DFT results

Pb4SnS5 (I4/m), (100) slab, film thickness 9.3 Å by DFT-PBEsol (remark: doubtful: the cells may differ in a second way, such as a distortion that only some of them made, so their differences needn't come from the stated change) => surface energy per unit area 0.35 J/m²
Ca3YHf2As6 (C2/m), (010) surface, 17.8 Å film by MACE-MPA-0 (machine-learned potential) => surface energy per unit area 0.96 J/m²
TaVMo (P4/nmm), (100) slab, film thickness 4.7 Å by DFT-r2SCAN => surface energy per unit area 3.09 J/m²
lutetium(III) telluride (Lu2Te3) (Fddd), (001) slab, film thickness 18.9 Å by DFT-r2SCAN => surface energy per unit area 0.41 J/m²
Au2CuZn4 (R-3m), (0001) slab, film thickness 20.4 Å by PET-OMat-S (machine-learned potential) => surface energy per unit area 0.70 J/m²
Heusler ZrNi2Ga (Fm-3m), (110) slab, film thickness 10.7 Å by LDA (VWN) (remark: doubtful: it includes the strain energy of another functional's geometry) => surface energy per unit area 1.90 J/m²
V4W3Cr (P4/mmm), (110) slab, film thickness 10.7 Å by SevenNet-l3i5 (machine-learned potential) => surface energy per unit area 3.17 J/m²
Mg2AuSn (P4/mmm), (110) slab, film thickness 11.5 Å by HSE03+SOC (remark: doubtful: it includes the strain energy of another functional's geometry) => surface energy per unit area 0.68 J/m²
V9Ir (C2/m), (010) surface, 6.3 Å film by r2SCAN+rVV10 => surface energy per unit area 3.19 J/m²
MoPtPd (Imm2), (010) slab, film thickness 9.8 Å by DFT-PBEsol => surface energy per unit area 2.96 J/m²
La6IrSn2 (P-62m), (10-10) surface, 14.7 Å film by DFT-HSE06 (remark: doubtful: it includes the strain energy of another functional's geometry) => surface energy per unit area 0.75 J/m²
Zr2Al3 (P4/m), (110) surface, 9.4 Å film by DFT-HSE06 (remark: doubtful: it includes the strain energy of another functional's geometry) => surface energy per unit area 2.28 J/m²
Ti4CuGa5 (P4/m), (101) surface, 13.1 Å film by HSEsol (remark: doubtful: it includes the strain energy of another functional's geometry) => surface energy per unit area 2.37 J/m²
Hf3Co2Cu (P4/mmm), (110) slab, film thickness 8.9 Å by DFT-HSE06 (remark: doubtful: it includes the strain energy of another functional's geometry) => surface energy per unit area 1.64 J/m²
Ag2AuIn (P3m1), (11-20) slab, film thickness 7.5 Å by DFT-r2SCAN => surface energy per unit area 0.65 J/m²
Fr2Tl3I5 (C2/m), (010) slab, film thickness 5.1 Å by PET-MAD-S 1.6 (machine-learned potential) => surface energy per unit area 0.14 J/m²